Computed values

Formula  Symmetry  Functional  Heat of formation [eV/atom]
LaCuSn₃  Cmmm, no. 65  r2SCAN  -0.47
La₅Zn₂Ge  I4/mcm, no. 140  r2SCAN  -0.42
ordered Hf₀.₅Zr₀.₅Al₂  F4̄3m, no. 216  r2SCAN  -0.56
CaYRu₂Si₄  Pm, no. 6  r2SCAN  -0.79
Ta₄Cr₂C₃As₃  C2/c, no. 15  r2SCAN  -0.47
Sr₆As₂PTe  P2₁/c, no. 14  r2SCAN+rVV10  -1.29
Ca₂Y₂Zn₃  R3̄m, no. 166  r2SCAN  -0.23
HfNbCN  R3m, no. 160  r2SCAN  -1.24
K₂NaMnBr₅  Cmc2₁, no. 36  r2SCAN+U+rVV10  -1.69
La5Al2Sn  I4/mcm  r2SCAN  -0.51
LiCaUN₃  P2₁/m, no. 11  r2SCAN  -1.31
TiTa3C2As2  P3m1  r2SCAN  -0.79
HoZn₅  P6₃/mmc, no. 194  r2SCAN  -0.33
Sc₂IrCuIn₄  Amm2, no. 38  r2SCAN  -0.46
BaMgAg₂In  I4̄m2, no. 119  r2SCAN  -0.29
Sc₂HfZnN  P4/mmm, no. 123  r2SCAN  -1.02
BaSc2Te4  Cmcm  r2SCAN+rVV10  -1.62
NiMn(PO₄)₂  P2₁/m, no. 11  r2SCAN+U  -2.08
Mg₁₄GaSn  P4/mmm, no. 123  r2SCAN  -0.04
YbCmO₄  R3̄m, no. 166  r2SCAN  -2.90
Y₅Sb₄S  Immm, no. 71  r2SCAN+rVV10  -1.56
Pd₅Ge  Cmmm, no. 65  r2SCAN  -0.24
Ba4Cu3Ge20  Pm-3n  r2SCAN  -0.32
Rb₂CdSbH  P2₁/m, no. 11  r2SCAN+rVV10  -0.41